Computed values

When a (0 0 1)-oriented surface of Ga1 Nb1 [I4$_{1}$/amd] (d$_{slab}$ = 4.9 Å) is calculated with r2SCAN, the surface energy is 1.69 J/m2.
We ran PBEsol on a (0001)-oriented surface of Au3 Rh2 Zn4 [P-3m1] (d$_{slab}$ = 8.2 Å) and found that its surface energy is 1.28 J/m2.
When a (1 0 0)-oriented surface of Fe3 Mn1 [I4/mmm] (d$_{slab}$ = 6.9 Å) is calculated with PET-OMat-S (machine-learned potential), the surface energy is 2.52 J/m2.
We ran r2SCAN on the (001) surface of LaBrI2 [P21/m] (15.0 Å film) and found that its surface energy is 0.05 J/m2.
We ran LDA on a (0 1 0)-oriented surface of titanium monosilicide [Cmcm] (d$_{slab}$ = 9.3 Å) (remark: doubtful: it includes the strain energy of another functional's geometry) and found that its surface energy is 2.16 J/m2.
We ran SevenNet-0 (machine-learned potential) on a (0 1 0)-oriented surface of Mo1 Ta5 [Cmmm] (d$_{slab}$ = 20.8 Å) and found that its surface energy is 2.68 J/m2.
When the (11-20) surface of CsCdBiBr6 [P312] (14.5 Å film) is calculated with PET-OMAD-S (machine-learned potential), the surface energy is 0.12 J/m2.
We ran PET-OMAD-S (machine-learned potential) on a (1 0 1)-oriented surface of Ge1 Te4 Zn2 [I-42m] (d$_{slab}$ = 16.0 Å) and found that its surface energy is 0.28 J/m2.
When a (10-10)-oriented surface of Cu2 Ga2 La1 Mg1 [P-3m1] (d$_{slab}$ = 11.0 Å) is calculated with SG4 (remark: doubtful: it includes the strain energy of another functional's geometry), the surface energy is 1.51 J/m2.
We ran r2SCAN on a (1 1 0)-oriented surface of Cu2 Ni1 Zn3 [P4/mmm] (d$_{slab}$ = 5.6 Å) and found that its surface energy is 1.54 J/m2.
When the (101) surface of rutile SnO2 [P42/mnm] (13.3 Å film) is calculated with SevenNet-0+D3(BJ) (machine-learned potential), the surface energy is 1.62 J/m2.
We ran HSE06 on a (0 1 0)-oriented surface of Hf2 N2 Ti1 Zr1 [Amm2] (d$_{slab}$ = 7.5 Å) (remark: doubtful: it includes the strain energy of another functional's geometry) and found that its surface energy is 2.42 J/m2.
When the (001) surface of Rh2WO6 [P42/mnm] (13.5 Å film) is calculated with r2SCAN+SOC, the surface energy is 1.65 J/m2.
We ran HISS on the (100) surface of Sr2Ir2Sn [C2/c] (9.9 Å film) (remark: doubtful: it includes the strain energy of another functional's geometry) and found that its surface energy is 1.36 J/m2.
We ran PBEsol on a (0 0 1)-oriented surface of ferberite (iron tungstate) (d$_{slab}$ = 4.9 Å) and found that its surface energy is 0.87 J/m2.
When a (0 1 0)-oriented surface of As1 Ca2 Ga1 Ge1 [P2$_{1}$/m] (d$_{slab}$ = 4.1 Å) is calculated with HSE06 (remark: doubtful: it includes the strain energy of another functional's geometry), the surface energy is 0.64 J/m2.
We ran MACE-MPA-0 (machine-learned potential) on a (1 1 1)-oriented surface of antifluorite potassium hexabromoiridate(IV) (d$_{slab}$ = 11.7 Å) and found that its surface energy is 0.00 J/m2.
We ran HSE06 on the (101) surface of La2Rh2Pd [P4/mbm] (12.0 Å film) (remark: doubtful: it includes the strain energy of another functional's geometry) and found that its surface energy is 0.94 J/m2.
We ran HSE06 on a (1 1 0)-oriented surface of Al5 Ir4 Pt1 [P4/mmm] (d$_{slab}$ = 4.1 Å) (remark: doubtful: it includes the strain energy of another functional's geometry) and found that its surface energy is 2.35 J/m2.
When a (11-20)-oriented surface of P1 Rb1 Zn1 [P-6m2] (d$_{slab}$ = 8.1 Å) is calculated with r2SCAN, the surface energy is 0.46 J/m2.
When a (1 1 0)-oriented surface of Mg2 Pd1 Sc2 [I4/mmm] (d$_{slab}$ = 6.9 Å) is calculated with optB88-vdW (remark: doubtful: it includes the strain energy of another functional's geometry), the surface energy is 1.19 J/m2.
When a (1 1 0)-oriented surface of Mn1 N2 Ni1 [I-42d] (d$_{slab}$ = 4.5 Å) is calculated with MACE-MPA-0 (machine-learned potential), the surface energy is 0.83 J/m2.
When a (11-20)-oriented surface of H1 In1 K1 Sb1 [R3m] (d$_{slab}$ = 9.1 Å) is calculated with LDA (remark: doubtful: it includes the strain energy of another functional's geometry), the surface energy is 0.44 J/m2.
When a (1 0 0)-oriented surface of Cu1 Ga2 La1 Zn1 [I-4m2] (d$_{slab}$ = 8.5 Å) is calculated with HSE06 (remark: doubtful: it includes the strain energy of another functional's geometry), the surface energy is 1.32 J/m2.
When a (1 1 0)-oriented surface of Al1 Fe2 W1 [P4/mmm] (d$_{slab}$ = 8.1 Å) is calculated with r2SCAN, the surface energy is 2.59 J/m2.
When a (0 1 0)-oriented surface of Ba1 In1 [Cmcm] (d$_{slab}$ = 6.2 Å) is calculated with PBEsol, the surface energy is 0.40 J/m2.
When a (11-20)-oriented surface of Mg1 Pd4 Sc1 Sn2 [R-3m] (d$_{slab}$ = 4.6 Å) is calculated with HSE06 (remark: doubtful: it includes the strain energy of another functional's geometry), the surface energy is 1.04 J/m2.
We ran PBEsol on a (0 0 1)-oriented surface of magnesium titanate [P-1] (d$_{slab}$ = 10.1 Å) and found that its surface energy is 0.65 J/m2.
We ran PBEsol on a (1 1 0)-oriented surface of Ag1 Cu1 La2 [Pmc2$_{1}$] (d$_{slab}$ = 7.3 Å) and found that its surface energy is 1.11 J/m2.
We ran HSE06 on a (0 1 0)-oriented surface of Hg1 Mg1 S2 [Cm] (d$_{slab}$ = 5.7 Å) (remark: doubtful: it includes the strain energy of another functional's geometry) and found that its surface energy is 0.30 J/m2.
When a (10-10)-oriented surface of C1 O2 Zr6 [P-31m] (d$_{slab}$ = 9.7 Å) is calculated with r2SCAN+rVV10 (remark: doubtful: it includes the strain energy of another functional's geometry), the surface energy is 1.90 J/m2.
When a (10-10)-oriented surface of Ir1 La1 [P6$_{3}$/mmc] (d$_{slab}$ = 11.5 Å) is calculated with vdW-DF-cx (remark: doubtful: it includes the strain energy of another functional's geometry), the surface energy is 1.40 J/m2.